{"formula": "Mo(110) (clean surface)", "case": "surface Mo atom (bonded to 10 Mo, and to 2 Cl of the adsorbate; 0.1 Å above the adsorbate-free surface's top heavy atom) beside reacted GaCl3 (split into Ga (on Mo) and 3 × Cl (on Mo)), at a coverage of 0.89/nm²", "xc": "PBEsol ΔSCF on r2SCAN+rVV10 geometries", "remark": "its lab check passed, but had no case like this; other products may be lower", "EB(Mo 3d5/2) (EF = 0, calibrated to one experimental line) [eV]": 227.84, "EB(Mo 3d5/2) − EB(substrate Mo 3d5/2) [eV]": -0.05}
{"formula": "tetragonal Re2Al", "sg": "I4/mmm, no. 139", "case": "V_{Al}", "xc": "r2SCAN + dilute-defect thermodynamics", "remark": "not checked against measurements", "effective defect formation energy in the stoichiometric compound at low temperature [eV]": 2.83}